G₀W₀@r2SCAN (with r2SCAN's spin-orbit coupling added) gives Al2GeTe in I-42d a calculated least direct gap by G0W0 with spin-orbit coupling of 1.74 eV and a calculated excess of the least direct gap over the band gap by G0W0 with spin-orbit coupling of 0.00 eV.
G₀W₀@r2SCAN (with r2SCAN's spin-orbit coupling added) predicts that Ca5ZnO6 in C2/m has a calculated least direct gap by G0W0 with spin-orbit coupling of 5.79 eV and a calculated excess of the least direct gap over the band gap by G0W0 with spin-orbit coupling of 0.00 eV.
G₀W₀@r2SCAN gives Al2SiS in I-42d a calculated least direct gap by G0W0 with spin-orbit coupling of 2.39 eV and a calculated excess of the least direct gap over the band gap by G0W0 with spin-orbit coupling of 0.41 eV.
G₀W₀@r2SCAN (with r2SCAN's spin-orbit coupling added) gives chalcopyrite ZnSiAs2 in I-42d a calculated least direct gap by G0W0 with spin-orbit coupling of 1.85 eV and a calculated excess of the least direct gap over the band gap by G0W0 with spin-orbit coupling of 0.00 eV.
G₀W₀@r2SCAN gives SiNCl in Pca21 a calculated least direct gap by G0W0 with spin-orbit coupling of 8.27 eV and a calculated excess of the least direct gap over the band gap by G0W0 with spin-orbit coupling of 0.00 eV.
G₀W₀@r2SCAN (with r2SCAN's spin-orbit coupling added) gives zinc-blende BePo in F-43m a calculated least direct gap by G0W0 with spin-orbit coupling of 2.09 eV and a calculated excess of the least direct gap over the band gap by G0W0 with spin-orbit coupling of 0.20 eV.
G₀W₀@r2SCAN (with r2SCAN's spin-orbit coupling added) gives Ba3Hf2O7 in I4/mmm a calculated least direct gap by G0W0 with spin-orbit coupling of 5.74 eV and a calculated excess of the least direct gap over the band gap by G0W0 with spin-orbit coupling of 0.09 eV.
G₀W₀@r2SCAN (with r2SCAN's spin-orbit coupling added) predicts that CdSn3Ta2O9 in Cm has a calculated least direct gap by G0W0 with spin-orbit coupling of 3.72 eV and a calculated excess of the least direct gap over the band gap by G0W0 with spin-orbit coupling of 0.02 eV.
G₀W₀@r2SCAN (with r2SCAN's spin-orbit coupling added) predicts that LuO(OH) in P21/m has a calculated least direct gap by G0W0 with spin-orbit coupling of 6.23 eV and a calculated excess of the least direct gap over the band gap by G0W0 with spin-orbit coupling of 0.05 eV.
G₀W₀@r2SCAN (with r2SCAN's spin-orbit coupling added) predicts that defect chalcopyrite CdAl2Se4 in I-4 has a calculated least direct gap by G0W0 with spin-orbit coupling of 3.58 eV and a calculated excess of the least direct gap over the band gap by G0W0 with spin-orbit coupling of 0.00 eV.
G₀W₀@r2SCAN (with r2SCAN's spin-orbit coupling added) predicts that chalcopyrite LiAlTe2 has a calculated least direct gap by G0W0 with spin-orbit coupling of 3.53 eV and a calculated excess of the least direct gap over the band gap by G0W0 with spin-orbit coupling of 0.00 eV.
G₀W₀@r2SCAN (with r2SCAN's spin-orbit coupling added) predicts that MgCdZn2S4 in I-4 has a calculated least direct gap by G0W0 with spin-orbit coupling of 3.70 eV and a calculated excess of the least direct gap over the band gap by G0W0 with spin-orbit coupling of 0.00 eV.
G₀W₀@r2SCAN gives LiScO2 in R-3m a calculated least direct gap by G0W0 with spin-orbit coupling of 7.51 eV and a calculated excess of the least direct gap over the band gap by G0W0 with spin-orbit coupling of 0.86 eV.
G₀W₀@r2SCAN (with r2SCAN's spin-orbit coupling added) gives Li3LaAs2 in P-3m1 a calculated least direct gap by G0W0 with spin-orbit coupling of 1.43 eV and a calculated excess of the least direct gap over the band gap by G0W0 with spin-orbit coupling of 0.61 eV.
G₀W₀@r2SCAN (with r2SCAN's spin-orbit coupling added) predicts that wurtzite BeTe has a calculated least direct gap by G0W0 with spin-orbit coupling of 3.86 eV and a calculated excess of the least direct gap over the band gap by G0W0 with spin-orbit coupling of 0.92 eV.
G₀W₀@r2SCAN (with r2SCAN's spin-orbit coupling added) gives CdInAsS in R3m a calculated least direct gap by G0W0 with spin-orbit coupling of 0.84 eV and a calculated excess of the least direct gap over the band gap by G0W0 with spin-orbit coupling of 0.00 eV.
G₀W₀@r2SCAN (with r2SCAN's spin-orbit coupling added) gives Zn3Al2Te6 in C2 a calculated least direct gap by G0W0 with spin-orbit coupling of 2.51 eV and a calculated excess of the least direct gap over the band gap by G0W0 with spin-orbit coupling of 0.03 eV.
G₀W₀@r2SCAN (with r2SCAN's spin-orbit coupling added) gives Ag2CdSiTe2Se2 in C2 a calculated least direct gap by G0W0 with spin-orbit coupling of 1.24 eV and a calculated excess of the least direct gap over the band gap by G0W0 with spin-orbit coupling of 0.00 eV.
G₀W₀@r2SCAN (with r2SCAN's spin-orbit coupling added) predicts that Mg2HgTe3 in Cc has a calculated least direct gap by G0W0 with spin-orbit coupling of 2.27 eV and a calculated excess of the least direct gap over the band gap by G0W0 with spin-orbit coupling of 0.00 eV.
G₀W₀@r2SCAN (with r2SCAN's spin-orbit coupling added) gives ZrCuSiAs-type LaZnAsO in P4/nmm a calculated least direct gap by G0W0 with spin-orbit coupling of 1.51 eV and a calculated excess of the least direct gap over the band gap by G0W0 with spin-orbit coupling of 0.00 eV.
G₀W₀@r2SCAN (with r2SCAN's spin-orbit coupling added) gives NbBO4 in I41/amd a calculated least direct gap by G0W0 with spin-orbit coupling of 4.35 eV and a calculated excess of the least direct gap over the band gap by G0W0 with spin-orbit coupling of 0.00 eV.
G₀W₀@r2SCAN (with r2SCAN's spin-orbit coupling added) predicts that RuMo2Se4 in P-1 has a calculated least direct gap by G0W0 with spin-orbit coupling of 0.98 eV and a calculated excess of the least direct gap over the band gap by G0W0 with spin-orbit coupling of 0.00 eV.
G₀W₀@r2SCAN (with r2SCAN's spin-orbit coupling added) gives LiAsO3 in C2/c a calculated least direct gap by G0W0 with spin-orbit coupling of 7.05 eV and a calculated excess of the least direct gap over the band gap by G0W0 with spin-orbit coupling of 0.10 eV.
G₀W₀@r2SCAN (with r2SCAN's spin-orbit coupling added) predicts that CdSbP in C2 has a calculated least direct gap by G0W0 with spin-orbit coupling of 1.13 eV and a calculated excess of the least direct gap over the band gap by G0W0 with spin-orbit coupling of 0.46 eV.